Pd2NbIn (P4/mmm) was studied in DFT (r2SCAN), where its reflectance (450 nm) equals 46 %, its reflectance (550 nm) equals 47 %, its reflectance (633 nm) equals 57 % and its reflectance (650 nm) equals 58 %.
monoclinic CsCaTiCl₆ (C2, monoclinic) was studied in r²SCAN+U+rVV10, where its hole mass (at 9° from a) equals 8.4 m_e, its hole mass (along b) equals 30 m_e and its hole mass (at 9° from the normal to the ab plane) equals 35 m_e.
Within DFT (r2SCAN), tetragonal LaY₁₂In₃ (P4/mmm, tetragonal) is found to have a volume of 30.4 Å³/atom.
monoclinic EuPdAt₄O₁₂ (C2, monoclinic) was studied in DFT (r2SCAN), where its field gradient Vzz (Eu) equals -16.7 ×10²¹ V/m², its field gradient's asymmetry (Eu) equals 0.79, its quadrupole coupling size (Eu) equals 365 MHz and its highest NQR line (Eu) equals 100 MHz.
Within DFT (r2SCAN), orthorhombic RbMnScS₃ (Cmcm, orthorhombic) is found to have a distance to the next valence band of its spin of 0.00 eV.
tetragonal Ir₅Zn₂GaB₂ (P4/mbm, tetragonal) was studied in DFT (r2SCAN), where its bulk modulus equals 256 GPa.
ZrRuRhAl (F-43m) was studied in DFT (r2SCAN), where its sunlight absorbed by an opaque piece equals 48 %, its daylight through a 10 nm film equals 30 % and its mean interband ε2 from 800 to 2500 nm equals 34.
Within DFT (r2SCAN), YPt2Al3 (P6/mmm) is found to have a permittivity at 633 nm (ε1) of -6.8 and a permittivity at 633 nm (ε2) of 12.